Computed values

PBEsol ΔSCF on r2SCAN+rVV10 geometries predicts that a surface Mo atom (bonded to 10 Mo, and to 2 C of the adsorbate; 0.1 Å above the adsorbate-free surface's top heavy atom; one of 3 alike) beside the adsorbed product of the step RuCp2 → Ru(C5H5)* + C5H5* on pristine Mo(110) (surface concentration Γ = 0.89 nm⁻²) (remark: its lab check passed, but had no case like this; the product may have lower forms) has a binding energy of the Mo 3d5/2 photoemission line (zero at the Fermi level, calibrated using one measured line) of 227.81 eV and a Mo 3d5/2 CLS relative to the substrate component of -0.09 eV.